r2SCAN predicts that CaAu2Ga in Pnma has a bulk modulus of 78 GPa.

the study of adsorption in HSE06+D4 (starting from r²SCAN's structures) predicts that the (0001) surface plane of Zr2InC MAX phase in P63/mmc has an adsorption energy of H by HSE06+D4 of -1.69 eV.